First-principles data

At the DFT-r2SCAN level, tetragonal Pd5SnP (P4/mmm) shows a DOS within ~0.2 eV of E_F of 0.449 states/eV per atom.
According to DFT-PBEsol, orthorhombic WTi3N4 (Cmm2) has a DOS within ~0.2 eV of E_F of 0.550 states/eV per atom, an isotropic shear modulus μ (Hill approximation) of 207.2 GPa, an aggregate Young's modulus Y (VRH) of 508.5 GPa, a ν (Hill average) of 0.227, an isotropic aggregate V_P of 8.401 km s⁻¹ and an aggregate shear-wave velocity V_S of 4.994 km s⁻¹.
At the DFT (LDA) level, GaAl3N3As (Pm) (+1.6% uniaxial strain along [100], other dimensions held) shows a DOS within ~0.2 eV of E_F of 0.076 states/eV per atom, an E_strained − E_unstrained of 2.764 meV atom⁻¹ and a stress along the uniaxial loading direction (positive for tension) of 4.328 GPa.
According to r²SCAN+SOC, ReB3 (R-3m) has a DOS within ~0.2 eV of E_F of 0.315 states/eV per atom.
According to TM, rhombohedral TiTaZnC (R3m) has a DOS within ~0.2 eV of E_F of 0.623 states/eV per atom and an average band velocity magnitude at E_F of 3.213 10⁵ m/s.
According to DFT-HSE06, TiTa3Si2 (Fmm2) (+1.5% biaxial strain in the (001) plane) has a DOS within ~0.2 eV of E_F of 0.444 states/eV per atom, an E_strained − E_unstrained of 9.554 meV atom⁻¹ and a mean biaxial stress (tension positive) of 6.240 GPa.
According to rev-vdW-DF2, SrCaCu2Si2 (P4mm) (on the lattice of SrCaIr2Si2) has a DOS within ~0.2 eV of E_F of 0.520 states/eV per atom.
At the DFT-r2SCAN level, Hg2GaAl (C2/m) shows a DOS within ~0.2 eV of E_F of 0.370 states/eV per atom.
According to DFT-r2SCAN, hexagonal CoAl2 (P-62m) has a DOS within ~0.2 eV of E_F of 0.326 states/eV per atom.
At the AM05 level, cubic PdCu2 (Fd-3m) shows a DOS within ~0.2 eV of E_F of 0.351 states/eV per atom.
At the WC level, L12 TiCo3 (Pm-3m) (-1.2% biaxial strain in the (110) plane) shows a DOS within ~0.2 eV of E_F of 1.277 states/eV per atom, an average band velocity magnitude at E_F of 2.316 10⁵ m/s, a near-E_F spin polarization of -51.21 % and a maximum spin magnetic moment on a single atom of 1.031 μ_B.
According to DFT-r2SCAN, cubic Co3MgC (Pm-3m) (on the lattice of Co3ZnC) has a DOS within ~0.2 eV of E_F of 1.087 states/eV per atom and a near-E_F spin polarization of -72.82 %.